Computed values

| formula | symmetry | case | functional | remark | ΔE_sub [eV] |
|---|---|---|---|---|---|
| cubic titanium trialuminide | - | Mo on the Al site, 1 in 24 | DFT (LDA) | doubtful: it includes the strain energy of another functional's geometry | 0.0 |
| InGd3O6 | #148 | Zn on the In site (site 2 of 2), 1 in 4 | DFT-r2SCAN | - | 3.0 |
| Ni5Ta | #65 | Sc on the Ta site, 1 in 6 | DFT-HSE06 | doubtful: it includes the strain energy of another functional's geometry | -0.2 |
| La3Pt4Ga4 | C2/m | Au substituting for Pt (6-fold site), 1 in 12 | DFT-r2SCAN | - | 1.0 |
| Mo4Ta3Ti | #123 | Nb on the Ta site (site 2 of 3), 1 in 12 | BEEF-vdW | - | 0.1 |
| Al2In3P3Sb2 | #8 | N on the P site (site 3 of 3), 1 in 9 | DFT-r2SCAN | - | 0.7 |
| CoLa6Te2 | #157 | Ba on the La site (13-fold site), 1 in 18 | DFT-PBEsol | - | 0.5 |
| In3GaTeSe3 | Cm | S substituting for Te (next to 3 In), 1 in 6 | PET-OMat-S+D3(BJ) (machine-learned potential) | - | -0.9 |